- Cl-substituted 2H-WS2 (P63/mmc, 2.08% of S replaced, N_Cl = 7.7×10²⁰ cm⁻³), bulk layered structure, periodically repeated neutral impurities, r2SCAN+rVV10 lattice of the pure host, spin-orbit coupling not included: r2SCAN on r2SCAN+rVV10 geometries (remark: not checked against measurements) energy of the conduction valley at 0.25 of the way from K to H relative to the band edge (undoped host) 0.168 eV, change on doping in the energy of the conduction valley at 0.25 of the way from K to H relative to the band edge 0.093 eV
- vanadium-doped 2H-MoSe2 (P63/mmc) at a doping level of 5.0×10²⁰ atoms/cm³ (3.12% Mo-site substitution), bulk layered structure, periodically repeated neutral impurities, r2SCAN+rVV10 lattice of the pure host, spin-orbit coupling not included: r2SCAN on r2SCAN+rVV10 geometries (remark: not checked against measurements) energy of the conduction valley at 0.25 of the way from K to H relative to the band edge (undoped host) 0.179 eV, change on doping in the energy of the conduction valley at 0.25 of the way from K to H relative to the band edge -0.017 eV, depth of the valence valley at K below the valence band edge (undoped host) 0.323 eV, change on doping in the depth of the valence valley at K below the valence band edge -0.059 eV
- As-substituted 2H-WS2 (P63/mmc, 1.56% of S replaced, N_As = 5.7×10²⁰ cm⁻³), bulk layered structure, periodically repeated neutral impurities, r2SCAN+rVV10 lattice of the pure host, spin-orbit coupling not included: r2SCAN on r2SCAN+rVV10 geometries (remark: not checked against measurements) energy of the conduction valley at 0.25 of the way from K to H relative to the band edge (undoped host) 0.168 eV, change on doping in the energy of the conduction valley at 0.25 of the way from K to H relative to the band edge 0.010 eV
- vanadium-doped 2H-WS2 (P63/mmc) at a doping level of 7.7×10²⁰ atoms/cm³ (4.17% W-site substitution), bulk layered structure, periodically repeated neutral impurities, r2SCAN+rVV10 lattice of the pure host, spin-orbit coupling not included: LAK on r2SCAN+rVV10 geometries (remark: not checked against measurements) energy of the conduction valley at 0.25 of the way from K to H relative to the band edge (undoped host) 0.163 eV, change on doping in the energy of the conduction valley at 0.25 of the way from K to H relative to the band edge -0.034 eV
- N-substituted 2H-WSe2 (P63/mmc, 1.56% of Se replaced, N_N = 5.0×10²⁰ cm⁻³), bulk layered structure, periodically repeated neutral impurities, r2SCAN+rVV10 lattice of the pure host, spin-orbit coupling not included: TASK on r2SCAN+rVV10 geometries (remark: not checked against measurements; its carriers are neither clearly free nor bound) energy of the conduction valley at 0.25 of the way from K to H relative to the band edge (undoped host) 0.097 eV, change on doping in the energy of the conduction valley at 0.25 of the way from K to H relative to the band edge -0.082 eV, depth of the valence valley at K below the valence band edge (undoped host) 0.222 eV
- Re-substituted 2H-MoSe2 (P63/mmc, 3.12% of Mo replaced, N_Re = 5.0×10²⁰ cm⁻³), bulk layered structure, periodically repeated neutral impurities, r2SCAN+rVV10 lattice of the pure host, spin-orbit coupling not included: TASK on r2SCAN+rVV10 geometries (remark: not checked against measurements; its carriers are neither clearly free nor bound) energy of the conduction valley at 0.25 of the way from K to H relative to the band edge (undoped host) 0.033 eV, depth of the valence valley at K below the valence band edge (undoped host) 0.330 eV, change on doping in the depth of the valence valley at K below the valence band edge -0.005 eV
- Ta-substituted 2H-MoSe2 (P63/mmc, 2% of Mo replaced, N_Ta = 3.2×10²⁰ cm⁻³), bulk layered structure, periodically repeated neutral impurities, r2SCAN+rVV10 lattice of the pure host, spin-orbit coupling not included: TASK on r2SCAN+rVV10 geometries (remark: not checked against measurements) energy of the conduction valley at 0.25 of the way from K to H relative to the band edge (undoped host) 0.032 eV, change on doping in the energy of the conduction valley at 0.25 of the way from K to H relative to the band edge 0.006 eV, depth of the valence valley at K below the valence band edge (undoped host) 0.330 eV, change on doping in the depth of the valence valley at K below the valence band edge -0.044 eV
- 2H-MoSe2 (P63/mmc) with As on 2.08% of the Se sites (6.7×10²⁰ cm⁻³), bulk layered crystal, periodic array of neutral dopants, at the undoped r2SCAN+rVV10 lattice, no spin-orbit coupling: HSE06 on r2SCAN+rVV10 geometries (remark: not checked against measurements) energy of the conduction valley at 0.25 of the way from K to H relative to the band edge (undoped host) 0.170 eV, change on doping in the energy of the conduction valley at 0.25 of the way from K to H relative to the band edge -0.008 eV, depth of the valence valley at K below the valence band edge (undoped host) 0.272 eV, change on doping in the depth of the valence valley at K below the valence band edge 0.036 eV
- Ta-substituted 2H-WSe2 (P63/mmc, 3.12% of W replaced, N_Ta = 5.0×10²⁰ cm⁻³), bulk layered structure, periodically repeated neutral impurities, r2SCAN+rVV10 lattice of the pure host, spin-orbit coupling not included: LAK on r2SCAN+rVV10 geometries (remark: not checked against measurements) energy of the conduction valley at 0.25 of the way from K to H relative to the band edge (undoped host) 0.263 eV, change on doping in the energy of the conduction valley at 0.25 of the way from K to H relative to the band edge 0.014 eV, depth of the valence valley at K below the valence band edge (undoped host) 0.223 eV, change on doping in the depth of the valence valley at K below the valence band edge -0.033 eV